DFT results

* monoclinic HfO<sub>2</sub> (P2<sub>1</sub>/c, No. 14), Y-Cu pair (Y<sub>Hf</sub>–Cu<sub>i</sub>), charge -1, spin 1/2, about C1 symmetry, nucleus: Hf with 7 O at 2.02 to 2.32 Å and 1 Cu at 2.57 Å, 2.57 Å from the atom with the most spin: PBEsol on HSE06 geometries (remark: hardly checked against measurements for such a metal; this charge is never the stable one; the orbital term is left out, and may be large; the isotropic part lacks core polarization) Hf-177 isotropic HFCC 24.9 MHz, axial part (A∥ − A<sub>iso</sub>)/2 of the ¹⁷⁷Hf hyperfine tensor 7.03 MHz
* ordered Hf<sub>0.5</sub>Zr<sub>0.5</sub>O<sub>2</sub> (Pc, No. 7), F-La pair (FO–LaHf), polar orthorhombic phase, Hf and Zr in alternate (001) planes, charge +1, spin 1/2, on the O site with 1 Hf and 2 Zr at a mean 2.11 Å, about C1 symmetry, nucleus: Hf with 7 O at 2.02 to 2.27 Å, 2.1 Å from the atom with the most spin: PBEsol on HSE06 geometries (remark: a lower, rearranged state exists; the isotropic part lacks core polarization) Hf-177 isotropic HFCC -17.6 MHz, axial part (A∥ − A<sub>iso</sub>)/2 of the ¹⁷⁷Hf hyperfine tensor -0.71 MHz
* hafnon (HfSiO<sub>4</sub>), Si-vacancy pair (SiHf–VHf), charge -1, spin 1/2, about C1 symmetry, nucleus: Hf with 8 O at 2.10 to 2.26 Å, 4.55 Å from the atom with the most spin: DD-PBE0 on HSE06 geometries (remark: the isotropic part lacks core polarization) Hf-177 isotropic HFCC -1.31 MHz, axial part (A∥ − A<sub>iso</sub>)/2 of the ¹⁷⁷Hf hyperfine tensor -0.04 MHz